First-principles data

Task: estimate the PBE result for monoclinic ZrO2 (P21/c, monoclinic).
Answer: minimum distance from Zr to its nearest neighbors 2.059 angstrom and first-shell Zr bond distance (max.) 2.298 angstrom

Q: What does PBE give for HfZrO4 (Pc, monoclinic)?
A: The minimum distance from Zr to its nearest neighbors is 2.055 angstrom and the first-shell Zr bond distance (max.) is 2.286 angstrom.

Q: What does PBE give for BaZrFe4P4 (C2/m, monoclinic)?
A: The minimum distance from Zr to its nearest neighbors is 2.992 angstrom and the first-shell Zr bond distance (max.) is 3.138 angstrom.

Q: What does r2SCAN give for HfZrTiN3 (C2/m)?
A: The minimum distance from Zr to its nearest neighbors is 2.241 angstrom and the first-shell Zr bond distance (max.) is 2.291 angstrom.

Q: What does rVV10 give for ScNbZr2F6 (Amm2) (at 6 GPa) (remark: doubtful)?
A: The minimum distance from Zr to its nearest neighbors is 2.141 angstrom and the first-shell Zr bond distance (max.) is 2.424 angstrom.

Task: estimate the PBE result for Pb2ZrTiO6 (P4mm, tetragonal) (remark: doubtful).
Answer: minimum distance from Zr to its nearest neighbors 1.956 angstrom